According to transition-state theory on rev-vdW-DF2//r²SCAN+rVV10, the reaction CH3* + H* → CH2* + H2(g) (elimination from an adsorbed fragment; the group's H leaves with the other site's H, and its C atom bonds to that site) at an atom of a step's edge and the lower terrace's nearest (Si-CH3 and C-H) on stepped 4H-SiC(000-1) surface with bilayer steps, H-terminated except at the reaction site (slab model with a 2.62 nm² lateral cell) (remark: not checked against measurements) has a log10 of the rate constant of crossing the barrier in s⁻¹ (1100 °C) of -0.6, a log10 of the rate constant of crossing the barrier in s⁻¹ (1350 °C) of 1.8 and a log10 of the rate constant of crossing the barrier in s⁻¹ (1600 °C) of 3.6.
At the transition-state theory on HSE06-D3(BJ)//r²SCAN+rVV10 level, the reaction Cl* + H* → HCl(g) (recombinative desorption; both atoms leave one Ge atom) with both atoms from the first of two neighbouring top atoms that aren't dimerised (GeH-Cl and GeH-H) on otherwise H-saturated Ge(001)-2×1 with in-plane strain ε∥ = −1.5% (slab model with a 2.48 nm² lateral cell) (remark: r2SCAN+rVV10 missed its lab check on barriers) shows a log10 of the rate constant of crossing the barrier in s⁻¹ (300 °C) of -3.0, a log10 of the rate constant of crossing the barrier in s⁻¹ (400 °C) of -0.5 and a log10 of the rate constant of crossing the barrier in s⁻¹ (500 °C) of 1.4.
According to transition-state theory on HSE06-D3(BJ)//r²SCAN+rVV10 with a CCSD(T) cluster correction, the reaction Cl* + H* → HCl(g) (recombinative desorption; both atoms leave one Si atom) with both atoms from the first of two neighbouring top atoms that aren't dimerised (SiH-Cl and SiH-H) on silicon monolayer on germanium (001)-(2×1), hydrogen-passivated away from the reaction site (slab model with a 2.56 nm² lateral cell) (remark: r2SCAN+rVV10 missed its lab check on barriers) has a log10 of the rate constant of crossing the barrier in s⁻¹ (300 °C) of -10.9, a log10 of the rate constant of crossing the barrier in s⁻¹ (400 °C) of -7.2 and a log10 of the rate constant of crossing the barrier in s⁻¹ (500 °C) of -4.5.
According to transition-state theory on rev-vdW-DF2//r²SCAN+rVV10, the reaction GeH2(g) + Cl* → GeH2Cl* (insertion in a surface bond) at a surface Si atom on chlorine-passivated silicon (110) surface (slab model with a 1.25 nm² lateral cell) (remark: not checked against measurements; includes the strain of a crowded layer) has a log10 of the rate constant of crossing the barrier in s⁻¹ (from the adsorbed state, 800 °C) of 8.4 and a log10 of the rate constant of crossing the barrier in s⁻¹ (from the adsorbed state, 1000 °C) of 8.7.
According to transition-state theory on r²SCAN+rVV10, the etch step (*N)2(*NH)SiCl + HF(g) + H2O(g) → (*N)2(*NH)SiF + HCl(g) + H2O(g) (HF replacing Cl, with H2O as the proton's relay) on NH2/NH-terminated β-Si3N4(0001) (6.0 NH2/nm², 6.0 NH/nm²) (simulation box with 1.50 nm² in-plane area) (remark: this method missed its lab check on barriers) has a log10 of the rate constant of crossing the barrier in s⁻¹ (from the adsorbed state, 25 °C) of -14.0, a log10 of the rate constant of crossing the barrier in s⁻¹ (from the adsorbed state, 250 °C) of -2.4 and a log10 of the rate constant of crossing the barrier in s⁻¹ (from the adsorbed state, 600 °C) of 3.8.
At the transition-state theory on RPBE//r²SCAN+rVV10 level, the reaction O-MoOCl3* + H2O → O-MoCl3(OH)2* (addition across a double bond; following O-H* + MoOCl4 → O-MoOCl3* + HCl; the grafted Mo is bonded to one O of the surface) on silanol-terminated SiO2(101) in the α-cristobalite structure, αOH = 4.9 OH/nm² (single silanols only) (slab model with a 1.63 nm² lateral cell) (remark: not checked against measurements; a higher saddle may lie on the way) shows a log10 of the rate constant of crossing the barrier in s⁻¹ (from the adsorbed state, 300 °C) of -0.8 and a log10 of the rate constant of crossing the barrier in s⁻¹ (from the adsorbed state, 400 °C) of 1.1.
At the transition-state theory on RPBE//r²SCAN+rVV10 level, the reaction AsH3(g) → AsH2* + H* (dissociative adsorption; AsH2 goes to the Si atom and H to the Ge atom) at the two atoms of one dimer (bare Si and bare Ge) on clean Si0.75Ge0.25(001)-(2×1) surface, pseudomorphically strained to Si (−1.0% strain) (slab model with a 2.36 nm² lateral cell) (remark: r2SCAN+rVV10 missed its lab check on barriers; one random arrangement of the alloy) shows a log10 of the rate constant of crossing the barrier in s⁻¹ (from the adsorbed state, 800 °C) of 9.7.
At the transition-state theory on rev-vdW-DF2//r²SCAN+rVV10 level, the reaction O-SnBr3* + H2O → O-SnBr2(OH)* + HBr (co-reactant's ligand exchange; following O-H* + SnBr4 → O-SnBr3* + HBr; the grafted Sn is bonded to two O of the surface) on OH-covered a-InGaZnO4 with 6.9 OH nm⁻² (slab model with a 1.16 nm² lateral cell) (remark: r2SCAN+rVV10 missed its lab check on barriers; a lower path may exist; one patch of a glass that a learned potential made; the barrier may be largely the molecule's release from another site; the products lie above the transition state; the saddle may be that of another motion) shows a log10 of the rate constant of crossing the barrier in s⁻¹ (from the adsorbed state, 300 °C) of 0.6 and a log10 of the rate constant of crossing the barrier in s⁻¹ (from the adsorbed state, 400 °C) of 2.7.
At the transition-state theory on RPBE//r²SCAN+rVV10 level, the etch step *AlCl2 + *Cl → AlCl3(g) (the Al is an adatom, and takes Cl from the terrace) on NiAl(110) with 1.1 Cl per nm² on its terrace (0.92 nm² cell) (remark: not checked against measurements; a higher saddle may lie on the way; the products lie above the transition state) shows a log10 of the rate constant of crossing the barrier in s⁻¹ (25 °C) of 10.5, a log10 of the rate constant of crossing the barrier in s⁻¹ (250 °C) of 11.5 and a log10 of the rate constant of crossing the barrier in s⁻¹ (600 °C) of 11.9.
According to transition-state theory on r²SCAN+rVV10, the ligand transfer F* + AlCl(CH3)2 → CH3* + AlFCl(CH3), which hands CH3 to a top Al atom (originally bonded to 2 O and 2 F) on amorphous Al2O3 surface with an F coverage of 7.2 nm⁻² (periodic surface cell, 1.11 nm² in area) (remark: this method missed its lab check on barriers; a higher saddle may lie on the way; one patch of a glass that a learned potential made; the products lie above the transition state; the surface is metastable, as it has a lower form) has a log10 of the rate constant of crossing the barrier in s⁻¹ (from the adsorbed state, 150 °C) of 0.5, a log10 of the rate constant of crossing the barrier in s⁻¹ (from the adsorbed state, 250 °C) of 2.8 and a log10 of the rate constant of crossing the barrier in s⁻¹ (from the adsorbed state, 350 °C) of 4.3.
At the transition-state theory on r²SCAN+rVV10 level, the etch step *Al + *NH2 + HF(g) + H2O(g) → *Al-F + H2O(g) + NH3(g) (HF turning NH2 into NH3, with H2O as the proton's relay) on NH2/H-terminated AlN(10-10) (one NH2 per surface Al, one H per surface N) (simulation box with 0.93 nm² in-plane area) (remark: not checked against measurements) shows a log10 of the rate constant of crossing the barrier in s⁻¹ (from an intermediate, 25 °C) of 6.8, a log10 of the rate constant of crossing the barrier in s⁻¹ (from an intermediate, 250 °C) of 9.4 and a log10 of the rate constant of crossing the barrier in s⁻¹ (from an intermediate, 600 °C) of 10.8.